Computed values

Q: What does DFT (PBE) give for GeSiO4 (space group I-4m2)?
A: The mean electronic relative permittivity is 3.590.

Q: What does DFT (PBE) give for zinc-blende gallium(III) nitride (space group F-43m) (at 1.5 GPa)?
A: The mean electronic relative permittivity is 6.066.
When GaN (zinc blende, F-43m) at ambient pressure is measured, the electronic permittivity is 5.35 (single crystal, 300 K).

Task: estimate the DFT (PBE) result for rutile titania (space group P42/mnm).
Answer: mean electronic relative permittivity 7.783 and long-wavelength refractive index (mean over directions) 2.790
Measurements on it find an electronic permittivity of 7 (rutile) and a refractive index of 2.903 (rutile, at 589 nm, higher of two principal indices).

Task: estimate the DFT (PBEsol) result for CdZnSn2O6 (space group R3) (remark: doubtful).
Answer: mean electronic relative permittivity 4.930 and long-wavelength refractive index (mean over directions) 2.220

Task: estimate the PBE+D3(BJ) result for RbO3Cl (space group R3m) (+0.8% uniaxial strain along [1-100]).
Answer: mean electronic relative permittivity 2.299 and long-wavelength refractive index (mean over directions) 1.516
When unstrained RbO3Cl (R3m) is measured, the refractive index is 1.484 (at 589 nm, along c).

Task: estimate the DFT (PBE) result for cubic perovskite rubidium cadmium trifluoride.
Answer: mean electronic relative permittivity 2.427, long-wavelength refractive index (mean over directions) 1.558 and birefringence (extraordinary less ordinary index) 0.000

Task: estimate the DFT (PBEsol) result for Pb3CdTe4 (space group R-3m) (remark: doubtful).
Answer: mean electronic relative permittivity 28.95 and long-wavelength refractive index (mean over directions) 5.380

Q: What does DFT (PBE) give for MgZn3O4 (space group I-42m) (+1.5% biaxial strain in the (001) plane, other dimensions held) (remark: doubtful)?
A: The mean electronic relative permittivity is 4.420 and the long-wavelength refractive index (mean over directions) is 2.102.

Q: What does r2SCAN meta-GGA give for OsPAs (space group Pmn21) (remark: doubtful)?
A: The mean electronic relative permittivity is 17.37 and the long-wavelength refractive index (mean over directions) is 4.168.

Q: What does DFT (PBEsol) give for Ba2ScTaO6 (space group P4/mmm) (remark: doubtful)?
A: The mean electronic relative permittivity is 5.122 and the long-wavelength refractive index (mean over directions) is 2.263.

Task: estimate the DFT (PBEsol) result for rock-salt sodium fluoride (+1% biaxial strain in the (111) plane).
Answer: mean electronic relative permittivity 1.881, long-wavelength refractive index (mean over directions) 1.372 and birefringence (extraordinary less ordinary index) 0.000
Experimentally, unstrained NaF (Fm-3m) has an electronic permittivity of 1.74 and a refractive index of 1.326 (single crystal, visible).

Q: What does DFT-LDA give for cubic BaF2 (space group Fm-3m)?
A: The mean electronic relative permittivity is 2.358.
Measurements on it find an electronic permittivity of 2.15 (fluorite, 298 K).

Task: estimate the DFT-LDA result for tetragonal ZrOS (space group P4/nmm) (+1% biaxial strain in the (001) plane) (remark: doubtful).
Answer: mean electronic relative permittivity 10.49 and long-wavelength refractive index (mean over directions) 3.239

Q: What does r²SCAN+D3(BJ)-ATM give for NaCl-type sodium iodide?
A: The mean electronic relative permittivity is 3.210, the long-wavelength refractive index (mean over directions) is 1.792 and the birefringence (extraordinary less ordinary index) is 0.000.
As measured, it has an electronic permittivity of 2.93 (square of refractive index) and a refractive index of 1.76 (at 660 nm).

Task: estimate the DFT (PBE) result for wurtzite tin carbide (+0.75% biaxial strain in the (0001) plane) (remark: doubtful).
Answer: mean electronic relative permittivity 10.57

Task: estimate the DFT (PBEsol) result for CsCuO2 (space group Cmcm) (+1.5% biaxial strain in the (001) plane) (remark: doubtful).
Answer: mean electronic relative permittivity 3.939 and long-wavelength refractive index (mean over directions) 1.985

Q: What does DFT (PBEsol) give for cubic caesium antimonide (-2.4% uniaxial strain along [110]) (remark: doubtful)?
A: The mean electronic relative permittivity is 8.173 and the long-wavelength refractive index (mean over directions) is 2.859.
In the lab, unstrained Cs3Sb (phase not stated) shows a refractive index of 0.378 (at 206 nm).

Task: estimate the PBE+D3(BJ)-ATM result for ScInN2 (space group P4/mmm) (remark: doubtful).
Answer: mean electronic relative permittivity 10.38

Q: What does DFT (PBEsol) give for spinel zirconium(IV) nitride (remark: doubtful)?
A: The mean electronic relative permittivity is 10.79 and the long-wavelength refractive index (mean over directions) is 3.285.
Experiment gives Zr3N4 (phase not stated) a refractive index of 3.2.

Task: estimate the DFT-LDA result for chalcopyrite NaPN2 (-2.4% biaxial strain in the (001) plane).
Answer: mean electronic relative permittivity 4.021, long-wavelength refractive index (mean over directions) 2.005 and birefringence (extraordinary less ordinary index) 0.022

Task: estimate the DFT (PBEsol) result for HgZn3S4 (space group Pm) (at 4.5 GPa) (remark: doubtful).
Answer: mean electronic relative permittivity 6.798 and long-wavelength refractive index (mean over directions) 2.607

Q: What does DFT (PBEsol) give for Rb2ClBr (space group P4/mmm) (+3% biaxial strain in the (001) plane)?
A: The mean electronic relative permittivity is 2.681, the long-wavelength refractive index (mean over directions) is 1.637 and the birefringence (extraordinary less ordinary index) is -0.009.

Q: What does DFT (PBEsol) give for MgTaNbO6 (space group P42nm)?
A: The mean electronic relative permittivity is 5.556, the long-wavelength refractive index (mean over directions) is 2.357 and the birefringence (extraordinary less ordinary index) is 0.104.

Q: What does AM05 give for InAlN2 (space group P3m1) (+1% biaxial strain in the (0001) plane) (remark: doubtful)?
A: The mean electronic relative permittivity is 6.513 and the long-wavelength refractive index (mean over directions) is 2.552.

Task: estimate the DFT (PBE) result for ZrHfO4 (space group I-4m2) (on the lattice of ZrTiO4).
Answer: mean electronic relative permittivity 4.265, long-wavelength refractive index (mean over directions) 2.065 and birefringence (extraordinary less ordinary index) -0.053

Task: estimate the DFT-LDA result for Ga3AlIn2N6 (space group P31m) (remark: doubtful).
Answer: mean electronic relative permittivity 6.368 and long-wavelength refractive index (mean over directions) 2.523

Q: What does DFT (PBEsol) give for Al3As2Sb (space group Imm2) (+2.4% uniaxial strain along [100]) (remark: doubtful)?
A: The mean electronic relative permittivity is 10.73.

Q: What does DFT (PBE) give for wurtzite aluminum antimonide (space group P63mc) (-0.5% biaxial strain in the (11-20) plane) (remark: doubtful)?
A: The mean electronic relative permittivity is 11.73 and the long-wavelength refractive index (mean over directions) is 3.425.
In experiments on unstrained AlSb (F-43m), the electronic permittivity is 10.24 (300 K). In experiments on unstrained AlSb (zincblende, F-43m), the refractive index is 3.4 (300 K).

Task: estimate the DFT (PBEsol) result for ScIn2YN4 (space group P3m1) (remark: doubtful).
Answer: mean electronic relative permittivity 7.873 and long-wavelength refractive index (mean over directions) 2.806

Q: What does DFT (PBEsol) give for wurtzite magnesium telluride (space group P63mc)?
A: The mean electronic relative permittivity is 5.565, the long-wavelength refractive index (mean over directions) is 2.359 and the birefringence (extraordinary less ordinary index) is 0.026.

Q: What does DFT (PBE) give for wurtzite copper iodide (space group P63mc) (+0.8% uniaxial strain along [0001]) (remark: doubtful)?
A: The mean electronic relative permittivity is 6.180 and the long-wavelength refractive index (mean over directions) is 2.486.
In experiments on unstrained CuI (marshite, F-43m), the refractive index is 2.385 (at 535 nm, natural crystal, Tl line). In experiments on unstrained CuI (zincblende, F-43m), the electronic permittivity is 5.5.

Task: estimate the DFT (PBEsol) result for Y2CdS4 thiospinel (+3% biaxial strain in the (001) plane, other dimensions held) (remark: doubtful).
Answer: mean electronic relative permittivity 6.341 and long-wavelength refractive index (mean over directions) 2.518